Simulation summary

formula & space group & case & functional & remark & result & experimental value \\
\hline
bare rutile SnO2(110) & - & ordered monolayer of the phosphonic acid C12H24F3O3P (R-PO(OH)2 → RPO3H* + H*, R = 12,12,12-trifluorododecyl, H* on a surface anion) & BEEF-vdW on rev-vdW-DF2 geometries & not checked against measurements; sensitive to the slab's thickness; a small difference, which magnifies errors; at one density or more, a proton has passed between the heads, so the equation gives their average form; at one density or more, protons moved, so the layer isn't quite the equation's product & reaction energy per added molecule (on going from 2.33 to 3.11 per nm², negative if favourable) -2.4 eV & - \\
CN adsorbate on the IrAl(110) slab with mixed Al–Ir termination and a pre-existing Al adlayer of 15.6 atoms/nm² & - & surface cell area 1.02 nm² & RPBE//rev-vdW-DF2 & the same calculation in rev-vdW-DF2 missed its lab check on clean surfaces; the surface itself rearranges & formation energy (against CH4(g), NH3(g) and H2(g)) 2.69 eV; change in adsorption energy from the clean surface (positive if weaker) 0.06 eV & - \\
o-HfO$_{2}$ & Pca2$_{1}$, no. 29 & Ti replacing Hf paired with Si replacing Hf (Ti$_{\mathrm{Hf}}$–Si$_{\mathrm{Hf}}$), charge +1, spin 1/2, about C1 symmetry, nucleus: Hf with 7 O at 2.00 to 2.47 Å, 2.47 Å from the atom with the most spin & r2SCAN on HSE06 geometries & a lower, rearranged state exists; the electron may be partly the host's own & net spin on the atom (in its Voronoi cell) -0.005 electrons & - \\
non-crystalline SiO$_{2}$ with 4.1 F atoms per square nanometre & - & etch step (*O)2SiF2 + CF3(g) → (*O)SiF2• + *OCF3 (CF3• breaking the Si-O back bond, from the O side; once the site has reacted with 1 HF), Si site with initial d(Si–F) = 1.56, 1.57 Å and d(Si–O) = 1.60, 1.60 Å, 1.45 nm² supercell & RPBE//r2SCAN+rVV10 & r2SCAN+rVV10 missed its lab check on barriers; a structure isn't fully relaxed; one patch of a glass that a learned potential made; one site of one small amorphous model; semilocal DFT tends to lower or remove radicals' barriers; the surface is metastable, as it has a lower form & transition-state energy (relative to the separated reactants) 3.94 eV & - \\
a-Hf$_{2}$Si$_{2}$O$_{5}$N$_{2}$ & - & one N2 molecule, at one cell's bottleneck, in a ring of 3 Hf, 1 Si, 3 N and 1 O atoms, centred 2.15 Å from the nearest atom of the undisturbed glass, closest contact N to N 2.34 Å & PBE0-D3(BJ) on r2SCAN+rVV10 geometries & not checked against measurements; a learned potential made the glass; for the intact gas, which may also react with the glass; the gas is partly an ion, which semilocal DFT favours & barrier to permeation (highest point of the easiest path through the glass, relative to the free gas) 2.99 eV; barrier to diffusion (highest point of the easiest path through the glass, relative to the lowest site) 2.85 eV & - \\
MoF6 adsorbed on Mo(110) precovered with 23.2 B per nm² & - & 1.12 nm² cell & rev-vdW-DF2 & - & shortest bond from adsorbate F to surface B 1.42 Å; longest Mo-F bond length within the adsorbate 2.27 Å & - \\
amorphous In-Zn oxide (In:Zn = 2:1) & - & In atom (bonded to 5 O at 2.04 to 2.29 Å), defect-free, quenched sample 8 & LAK on r2SCAN geometries & such values missed their lab check, which had only other elements; a learned potential made the glass & quadrupole coupling C_Q of ¹¹⁵In -300 MHz & - \\
amorphous In-Zn oxide (In:Zn = 1:3) & - & O atom (neighbours Zn at 1.92 Å (which has 4 O), Zn at 1.93 Å (4 O), Zn at 1.96 Å (3 O), Zn at 1.97 Å (4 O); 2.51 Å from the defect) at an O vacancy holding two H (charge 0; as two H on metals; the missing O was bonded to 1 In and 3 Zn; nearest metals In at 2.0 Å, Zn at 2.1 Å, Zn at 2.1 Å, Zn at 2.3 Å and In at 3.3 Å) & HSE06 on r2SCAN geometries & such values missed their lab check; a learned potential made the glass & quadrupole coupling C_Q of ¹⁷O -0.93 MHz; field-gradient asymmetry η 0.26 & - \\
Si & Fd$\bar{3}$m, no. 227 & ordered alloy with nitrogen at a site fraction x = 1/16 on the silicon sublattice, neutral Si$_{15}$N supercell, space group R3m, (111)[11$\bar{2}$] shear, all other stress components relaxed & DFT (r2SCAN) & the structure may change to another form before the highest stress; the cell distorts with no load, and only one orientation of that was followed & distance between the Si-Si neighbours that the load stretches most (at 37.6% shear strain) 2.519 Å & - \\
amorphous InGaZnO4 & - & Zn atom (bonded to 5 O; 3.72 Å from the defect) at an O vacancy with one H 3.4 Å away (charge -1; as H on metal; the missing O was bonded to 3 In and 1 Ga; the metals nearest to the vacant site are Ga at 1.5 Å, Zn at 1.9 Å, Ga at 2.2 Å, Zn at 3.2 Å and Ga at 3.3 Å) & DFT (r2SCAN) & such values missed their lab check; a learned potential made the glass; metals trap two of the electrons, and in HSE06 such forms are almost never as stable as charge +1 & quadrupole coupling C_Q of ⁶⁷Zn -4.3 MHz; field-gradient asymmetry η 0.89 & - \\
β-Ga$_{2}$O$_{3}$ & - & Cd replacing Ga (Cd$_{\mathrm{Ga}}$), charge +1, spin 1, on the Ga site with 6 O at a mean 2.00 Å, about Cs symmetry, nucleus: Ga with 4 O at 1.82 to 1.89 Å, 3.33 Å from the atom with the most spin & DD-PBE0 on HSE06 geometries & the isotropic part lacks core polarization & isotropic ⁶⁹Ga hyperfine coupling a -15.9 MHz; axial ⁶⁹Ga hyperfine coupling b (A∥ = a + 2b) 0.32 MHz & - \\
bare WC(0001), ending in W & - & ordered monolayer of the amine C4H11N (R-NH2 → RNH2*, R = butyl) & r2SCAN+rVV10 on rev-vdW-DF2 geometries & not checked against measurements; a small difference, which magnifies errors & reaction energy per added molecule (on going from 3.90 to 4.55 per nm², negative if favourable) -1.0 eV; reaction energy per added molecule (on going from 4.55 to 5.47 per nm², negative if favourable) -0.8 eV & - \\
Pt & Fm$\bar{3}$m, no. 225 & (553)-oriented surface, stepped surface with (111) terraces, unreconstructed & RPBE on rescaled PBEsol geometries & not checked against measurements & work function 5.3 eV & Pt (Fm-3m): work function = 5.7 eV (approximate mid-value of reported values) \\
freestanding ZrO$_{2}$ membrane with (010) faces and 2 cation layers, derived from the polar oIII polymorph (Pca2_1) & - & bulk polarization along c, pristine surfaces & HSE06 on r2SCAN+rVV10 geometries & this method missed its lab check; it may have no barrier to the lower form; only metastable; the k-mesh can miss a band edge & ionisation energy (from the bulk band edge, mean of both faces) 7.94 eV & - \\
Zn atom occupying an Ti site in amorphous TiN & - & avg. over sites & PBEsol on r2SCAN geometries & not checked against measurements; a learned potential made the glass; only 2 sites gave a value; sites were chosen for an easy hop of the host's atom & binding energy to a neighbouring Ti vacancy (positive if they attract) -0.17 eV & - \\